| formula | symmetry | system | functional | remark | result |
|---|---|---|---|---|---|
| wurtzite GaN | P63mc | B on Ga's site next to interstitial N, charge 0, Cs symmetry, local vibrational mode: the 3rd highest of 10 | DFT-r2SCAN | - | harmonic frequency 794 cm-1; harmonic wavenumber after ¹⁴N → ¹⁵N isotopic substitution at the defect N atom 790 cm-1; harmonic vibrational frequency with the defect's ¹¹B replaced by ¹⁰B 806 cm-1; harmonic frequency ω with nitrogen-15 substituted for one nitrogen-14 atom at a distance of 1.66 Å from the defect's boron 789 cm-1 |
| As on Ga's site near the interface of Al2O3 on cation-terminated In0.5Ga0.5As(001) | - | 9.3 Å into the In0.5Ga0.5As from interface 2, the lower cation-terminated (001) face of In0.5Ga0.5As against Al2O3, at a site bonded to 4 As, Fermi level at the VBM of In0.5Ga0.5As, against grey As and α-Ga | DFT-HSE06 | one site in one model; a hybrid's energy for a metal is a doubtful reference; not checked against measurements | E_form(q = +2) 1.69 eV; E_form(q = +1) 1.83 eV; E_form(q = 0) 2.28 eV |
| MoN | Pnma | Mg migration by the vacancy mechanism, on Mo's site, paired with a vacancy of Mo, axes b < c < a | DFT-r2SCAN | a structure wasn't relaxed in its final electronic state | QB(Mg, TS) from Bader charge analysis 1.71 e; m_Mg at the TS 0 Bohr magnetons; saddle-point relaxation volume -2.1 Å³; d_min(Mg-N) at the TS 2.08 Å |
| Zn at the (11-21)[1-100] symmetric tilt grain boundary in hcp Ru | - | substituting for Ru, 1.19 solute atoms per nm² | r2SCAN + Landauer transport | this method missed its lab check on pure metals' clean boundaries; may not be converged | change in specific resistance relative to the clean grain boundary 0.088 fΩ m²; RA product 0.484 fΩ m²; mean electron reflection probability 43.1 %; Landauer G/A 0.8905 ×10¹⁵ S/m² |
| reaction Rh(acac)(cod)* → Rh(CH3C(O)CHC(CH2)O)(cod)* + H* on Rh(111) precovered with 23.5 B per nm² | - | 1.57 nm² cell, acac: acetylacetonate, cod: 1,5-cyclooctadiene | rev-vdW-DF2 | this method missed its lab check on clean surfaces' barriers; the layer has a lower arrangement that the search missed; the surface itself rearranges; the search may have missed a lower arrangement of the layer; it binds differently on the clean surface | ETS(covered) − ETS(clean), both relative to the gas phase 0.80 eV |
| cobalt disilicide (CoSi2) | Fm-3m, cubic | He diffusing interstitially, on the way He takes a site of Co and pushes that atom out | r2SCAN+rVV10 + harmonic transition-state theory on rescaled r2SCAN geometries and vibrations | not checked against measurements; one saddle of the network is mostly a move of host atoms, with an assumed prefactor | log₁₀[D(100 °C)/(m² s⁻¹)] -39.0; log₁₀[D(400 °C)/(m² s⁻¹)] -24.1; log₁₀[D(800 °C)/(m² s⁻¹)] -17.2; apparent activation energy of the diffusion coefficient at 400 °C 2.48 eV; log10 D0 (D0 in m²/s, T = 400 °C) -5.5 |
| Co atom dissolved interstitially in amorphous HfAl2O5 | - | charge +2, mean over cells | HSE06 on r2SCAN geometries | not checked against measurements; a learned potential made the glass; a lower path may be missing | migration barrier over 10 Å from the lowest-energy site 2.15 eV |
| surface reaction NH3* + F* → NH2* + HF* on the Al-terminated Ni2Al3(10-11) surface | - | - | harmonic transition-state theory on optB88-vdW//rev-vdW-DF2 | the same calculation in rev-vdW-DF2 missed its lab check on barriers | log10 of the site-normalized backward rate constant in s⁻¹ at unit coverages, 300 °C 9.8 |
| neutral aqueous hydrolysis of Zr(OH)3–OZr(OH)3 (a cluster mimicking ZrO2) at the Zr–O bond | - | 2 further explicit waters, in pure water, hydrolysis | r2SCAN-D4/SMD//B3LYP-D4 | this method missed its lab check; the change with temperature is unreliable; rough, as its top isn't a saddle; the metal has fewer neighbors than in many solids, so may react far more easily than its film; the metal may hold too few waters; ωB97M-V's barriers on metals are below measured ones; forms with a further bridge, which can be much lower, were left out | log10 of the reaction rate per bond in 1/s from the Eyring equation for pure water at 80 °C 6.1; log10 of the reaction rate per bond in 1/s from the Eyring equation for pure water at 160 °C 7.3 |
| Rh_n cluster (n = 6) on a clean wurtzite ZnO(10-10) slab | - | lowest form found, unreacted with the surface | DFT-PBEsol | the same calculation in r2SCAN+rVV10 missed its lab check; the intact adatom is only metastable; rests on an intact structure that is metastable against reacting with the surface | Eb/n relative to isolated adatoms (positive = attractive) 1.88 eV; detachment energy of one atom to an isolated adatom 2.44 eV |
| surface-hydroxylated m-HfO2(-111) (2.3 OH_t and 2.3 OH_br per nm²) | - | C atom (in C8H24N4Ta; bonded to 3 H and N; one of 8 alike) of the adsorbed product of the step O-H* + Ta(NMe2)5 → O-Ta(NMe2)4* + HNMe2, coverage 0.76 per nm² | r2SCAN ΔSCF on r2SCAN+rVV10 geometries | not checked against measurements; the product may have lower forms | ΔEb C 1s relative to C bonded to 3 H and N in PDMAT vapor 0.05 eV; initial-state part of the C 1s shift (relative to C bonded to 3 H and N in gaseous Ta(NMe2)5) 0.84 eV; final-state (screening) part of the C 1s shift (relative to C bonded to 3 H and N in gaseous Ta(NMe2)5) -0.79 eV |
| H-terminated Ge(100)-(2×1), one H per dimer atom | - | etch step (*Ge)2(*GeH)GeCl + Cl(g) → (*Ge)2GeCl2 + *GeH• (Cl• breaking the Ge-Ge dimer bond), 1.28 nm² cell | RPBE//r2SCAN+rVV10 | r2SCAN+rVV10 missed its lab check on barriers; a barrierless path may exist; a lower path may exist; its electronic state is in doubt; semilocal DFT tends to lower or remove radicals' barriers; the etchant has already bound at the start; the saddle may be that of another motion | activation barrier from an intermediate 0.24 eV; overall energy barrier (largest energy rise from any state to any later state) 0.24 eV |
| amorphous oxide of In and Ga in the atomic ratio 2:1 | - | O atom (bonded to 3 In; 3.31 Å from the defect) at an O vacancy (charge 0; the missing O was bonded to 1 In and 2 Ga; nearest metals Ga at 1.5 Å, In at 2.1 Å, Ga at 2.1 Å, In at 3.0 Å and In at 3.5 Å) | HSE06 on r2SCAN geometries | such values missed their lab check; a learned potential made the glass | ¹⁷O quadrupolar coupling constant C_Q 4.34 MHz |
| amorphous In-Ga-Zn oxide (In:Ga:Zn = 2:1:2) | - | Zn atom (bonded to 4 O at 1.95 to 2.00 Å), defect-free, quenched sample 7 | LAK on r2SCAN geometries | such values missed their lab check; a learned potential made the glass; the sign means little, as η is near 1 | ⁶⁷Zn NMR quadrupolar coupling parameter C_Q 12.7 MHz |
| cluster of 2 palladium atoms on the tungsten (110) surface with half a monolayer of oxygen ordered (2×1) in threefold hollow sites | - | lowest form found, unreacted with the surface | r2SCAN+rVV10 | this method missed its lab check | Eb/n relative to isolated adatoms (positive = attractive) 0.07 eV; detachment energy of one atom to an isolated adatom 0.13 eV; cluster binding energy per atom with respect to atoms in vacuum (> 0 if bound) 4.29 eV |
| tetragonal strontium titanate | - | Nb_Ti-Al_Ti pair, charge 0, atom: Nb with 6 O at 1.96 to 1.99 Å, part of the defect | PBEsol ΔSCF on r2SCAN geometries | such values missed their lab check, which had only other elements | Nb 3d BE shift referenced to the niobium-on-titanium defect with charge +1 0.00 eV |
| the gas-phase oxidative addition RhCl3 + H2S → RhH(SH)Cl3 | - | - | r2SCAN-D4//ωB97X-D3(BJ) | the same calculation in ωB97M-V missed its lab check on activation energies; the saddle lies below the product; a ground state's spin is unsure | activation enthalpy at 298 K relative to the separated reactants on the triplet surface -58.2 kJ mol⁻¹ |
| wurtzite AlN | P63mc | Re on Al's site, charge -1, spin 5/2, about C3v symmetry, nucleus: Al with 4 N at 1.85 to 1.90 Å, 3.22 Å from the atom with the most spin, mean of 3 alike | DD-PBE0 on HSE06 geometries | - | quadrupole coupling constant CQ(²⁷Al) -2.45 MHz; atomic spin population (Voronoi partitioning) 0.018 electrons |
| the intermediate in the aqueous cleavage of the Ga-N bond of Ga(NH2)2(NH3)-NHGa(NH2)2(NH3) (a cluster model of GaN) by H2O2 (keeping its O-O bond) | - | 3 further explicit waters, etchant at 1 mol/L, a path on which the metal first binds the new group; at this point: with the bond whole and a new group other than water on the metal | ωB97M-V/SMD//B3LYP-D4 | - | bond order (Wiberg) of the Ga–N linkage to the departing fragment 0.47; intrinsic atomic orbital partial charge on the central gallium atom 1.16 e; charge of the departing N atom in the intrinsic atomic orbital basis -0.91 e |
| gaseous SbH(tBu)2 | - | name: bis(tert-butyl)hydridoantimony | G0W0@ωB97X-D3(BJ)//ωB97X-D3(BJ) | - | electron binding energy of occupied level 1, numbered downward from the highest with degenerate levels taken together 8.2 eV |
| α-cristobalite SiO2(101) with a single-silanol surface concentration of 4.9 × 10¹⁴ cm⁻² | - | reaction O-H* + O-AlMe(OiPr)* → (O)2Al(OiPr)* + CH4 (later ligand exchange; following O-H* + AlMe2(OiPr) → O-AlMe(OiPr)* + CH4; the grafted Al is bonded to one O and one OH of the surface), 1.63 nm² cell | r2SCAN+rVV10 | - | position of the slab's highest filled level on the vacuum scale following the reaction and release of any volatile product -7.15 eV; E_LUMO − E_vac of the slab after reaction, with any gaseous byproduct removed -1.36 eV; shift in the cell's dipole toward the vacuum after the step and purge of any gaseous product, referenced to the pre-step surface 0.02 e Å |
| HZO (HfZrO4) | Pc, monoclinic | H_i-Al_Zr pair, polar orthorhombic phase, Hf and Zr in alternate (001) planes, charge +1, spin 1/2, about C1 symmetry, nucleus: O with 1 H at 0.98 Å, 1 Al at 1.93 Å, 1 Hf at 2.37 Å and 1 Zr at 2.61 Å, 2.76 Å from the atom with the most spin | DFT-HSE06 | a lower, rearranged state exists | ¹⁷O isotropic hyperfine coupling constant -5.78 MHz; uniaxial hyperfine constant b of the oxygen-17 nucleus (A∥ = a + 2b) -3.58 MHz; nuclear quadrupole coupling constant of ¹⁷O -4.99 MHz; EFG asymmetry parameter η 0.89; atomic spin population (Voronoi partitioning) 0.017 electrons; site-projected net spin of s character (PAW sphere) 0.001 electrons |
| acid hydrolysis of the Ge–O bond in the GeO2 cluster model Ge(OGeH3)(OH)2-OGeH3 by aqueous H3O⁺ | - | 3 further explicit waters, etchant at 1 mol/L, an alternative to the lowest path found, associative path | LC-ωPBE-D3(BJ)/SMD//B3LYP-D4 | this method missed its lab check; probably too high, as the hydronium must stay beside the bond | ΔG‡ at 25 °C (maximum rise in G from the reactants or any prior minimum) 55.3 kJ mol⁻¹ |
| aluminum-doped wurtzite ZnO (4.17% of the cation sites) with 2.08% compensating cation vacancies | - | stress-free, one quasi-random Zn45Al2O48 cell, single domain | r2SCAN+rVV10 | not checked against measurements | elastic modulus C11 202 GPa; elastic modulus C12 125 GPa; elastic modulus C13 109 GPa; elastic modulus C33 209 GPa; elastic modulus C44 36 GPa |
| hydroxylated hexagonal La2O3(0001), with 10.0 OH per nm² | - | N atom (in C9H24HfN3; bonded to 2 C and Hf; accepting an H bond from O; one of 3 alike) of the adsorbed product of the step O-H* + Hf(NEtMe)4 → O-Hf(NEtMe)3* + HNEtMe, coverage 0.83 per nm² | r2SCAN on r2SCAN+rVV10 geometries | one of several forms of this termination; the surface is metastable, as it has a lower form; the product may have lower forms | Bader effective charge of nitrogen in the ground state -1.30 e; spread of the N 1s initial-state shifts across like atoms (highest minus lowest) 0.25 eV |
| cubic C | Fd3̄m | substitutional manganese impurity, charge +1, spin 1, about C3v symmetry, nucleus: C with 3 C at 1.51 Å and 1 Mn at 1.77 Å, 1.77 Å from the atom with the most spin, mean of 4 alike | PBEsol on HSE06 geometries | - | isotropic HFCC for ¹³C -13.3 MHz; ¹³C anisotropic hyperfine parameter b (A∥ = a + 2b) -0.40 MHz; atomic spin population (Voronoi partitioning) -0.025 electrons |
| 3R-MoS2 | R3m | interstitial C, with the pure elements as reservoirs | rev-vdW-DF2 with HSE06 band edges | a lower state may be missing; not checked against measurements | energetically most favorable charge state, Fermi level halfway between VBM and CBM -1 e |
| pristine β-Si3N4(0001) | - | C atom (in C5H16NSi2; bonded to 3 H and Si; one of 5 alike) of reacted SiMe3(NHSiMe3) (split into C5H16NSi2 (on N and Si) and CH3 (on Si)), coverage 0.67 per nm² | HSE06 ΔSCF on r2SCAN+rVV10 geometries | not checked against measurements; the surface is metastable, as it has a lower form; other products may be lower | core-level C 1s binding-energy shift (relative to C bonded to 3 H and Si in gaseous SiMe3(NHSiMe3)) 0.36 eV |
| non-crystalline GeSe2 | - | one H2O molecule, at one cell's bottleneck, in a ring of 10 Ge and 10 Se atoms, centred 2.46 Å from the nearest atom of the undisturbed glass, closest contact H to Se 2.33 Å | r2SCAN+rVV10 | a learned potential made the glass; one of the path's saddles is unconfirmed, so the barrier may be too low | site-to-site jump distance across the barrier 3.2 Å; largest net host-atom displacement for the hop across the barrier 0.4 Å; barrier height of that single hop above the higher of its two minima, at coarser numerical settings 0.06 eV; single-hop migration barrier from the deeper site (coarser settings) 0.43 eV |
| a-In–Ga–Zn–O with cation ratio In:Ga:Zn = 1:2:1 | - | Ga atom (neighbours O at 1.82, 1.88 and 1.94 Å; H at 1.60 Å; nearest metal Zn at 3.15 Å; 1.6 Å from the defect) at an O vacancy holding one H (charge +1; as H on metal; the missing O was bonded to 1 In, 1 Ga and 1 Zn; nearest metals Ga at 1.8 Å, Zn at 2.3 Å, In at 2.6 Å, Ga at 3.2 Å and Zn at 3.3 Å) | DFT-r2SCAN | such values missed their lab check; a learned potential made the glass | ⁷¹Ga quadrupolar coupling constant C_Q -18.0 MHz; EFG asymmetry parameter η 0.65 |
| a-In–Ga–Zn–O with cation ratio In:Ga:Zn = 1:4:1 | - | O atom (neighbours Ga at 1.99 Å (which has 4 O), Zn at 2.09 Å (4 O), In at 2.17 Å (5 O), Ga at 2.24 Å (6 O), In at 2.58 Å (5 O); 2.97 Å from the defect) at an O vacancy holding one H (charge 0; as H on metal; the missing O was bonded to 1 In, 1 Ga and 1 Zn; nearest metals In at 1.9 Å, Ga at 1.9 Å, Zn at 2.3 Å, Ga at 3.5 Å and Ga at 3.7 Å) | DFT-r2SCAN | not checked against measurements; a learned potential made the glass; it may ionize in a larger cell; this form is never the stable one in HSE06 | contact hyperfine parameter for O-17 -135 MHz; ¹⁷O HFC tensor principal value of least magnitude -124 MHz; principal ¹⁷O hyperfine coupling constant of intermediate magnitude -126 MHz; largest-magnitude principal value of the ¹⁷O hyperfine tensor -156 MHz |
| CH3CH2CH2CH3* → CH3CH2CH2CH2* + H* step on a η2-CuAl(001) slab with Al/Cu termination, Miller indices referred to axes b < c < a | - | - | harmonic transition-state theory on optB88-vdW//rev-vdW-DF2 | the same calculation in rev-vdW-DF2 missed its lab check on barriers | decadic logarithm of the forward rate coefficient in s⁻¹ at 200 °C -2.3; decadic logarithm of the forward rate coefficient in s⁻¹ at 300 °C 0.1; decadic logarithm of the forward rate coefficient in s⁻¹ at 400 °C 1.9; log10 of the site-normalized backward rate constant in s⁻¹ at unit coverages, 300 °C -0.9; reactive sticking coefficient at 300 °C (log10) -11.2 |